Calculated properties

crystal, case, method, remark, result
"thermal ALD of CuAl on Al/Cu-terminated η2-CuAl(001) (axes b < c < a) from Cu(P(CH3)3)Cp, then AlH3(N(CH3)3)", "doses: 10 Pa for 2 s then 100 Pa for 10 s, with 5 s purges", a mean-field microkinetic model on optB88-vdW//rev-vdW-DF2 (worse than guessing on published processes), "this model missed its lab check; the precursor already loosens a ligand as it lands; the model has no sink for the precursor's carbon, so any that stays limits growth; the cycles deposit an excess of the co-reactant's metal, off the film's composition, with solid C favoured; the amount may depend on the film's assumed reach; the co-reactant alone keeps depositing its own metal", net Al growth per cycle (200 °C) 190000 atoms/nm²; net Cu growth per cycle (200 °C) 27 atoms/nm²
"thermal ALD ZrAl3 on an Al-terminated ZrAl3-type (D0_23, tI16) ZrAl3 (110) substrate, with a ZrF4 dose followed by an Al(CH3)3 dose", "doses: 10 Pa for 2 s then 100 Pa for 10 s, with 5 s purges", a mean-field microkinetic model on r²SCAN+rVV10//rev-vdW-DF2 (worse than guessing on published processes), "this model missed its lab check; saturation is unsure, as dense layers rebuild the surface; no growth of ZrAl3, with solid ZrC favoured; that may be false, as this functional puts deposition too far uphill; not yet steady", net Al growth per cycle (100 °C) -0.012 atoms/nm²; net Zr growth per cycle (100 °C) 0.00 atoms/nm²
"thermal AB-cycle ALD of Ni2Al3 (A = Ni(PF3)4, B = Al(C2H5)3) on Al-terminated Ni2Al3(10-11)", "doses: 10 Pa for 2 s then 100 Pa for 10 s, with 5 s purges", a mean-field microkinetic model on r²SCAN+rVV10//rev-vdW-DF2 (worse than guessing on published processes), "this model missed its lab check; no growth of Ni2Al3; that may be false, as this functional puts deposition too far uphill", net Al growth per cycle (100 °C) 0.00 atoms/nm²; net Ni growth per cycle (100 °C) 0.00 atoms/nm²